Simulation summary

Compound, Theory, Remark, Thermochemical threshold energy at 0 K [eV]
reaction TaOF3(g) + e⁻ → TaOF2⁺(g) + F⁻(g) + e⁻, CCSD(T)//ωB97X-D3(BJ), not checked against measurements, 12.15
the gas-phase ion-pair formation e⁻ + TiCl2(OH) → TiCl(OH)⁺ + Cl⁻ + e⁻, PBE0-D3(BJ)//ωB97X-D3(BJ), not checked against measurements, 8.55
gas-phase dissociative ionization e⁻ + TaMe2 → TaMe⁺ + CH3 + 2 e⁻, r²SCAN-D4//ωB97X-D3(BJ), not checked against measurements, 9.81
the gas-phase dissociative ionization e⁻ + CS → C⁺ + S + 2 e⁻, PBE0-D3(BJ)//ωB97X-D3(BJ), not checked against measurements, 18.72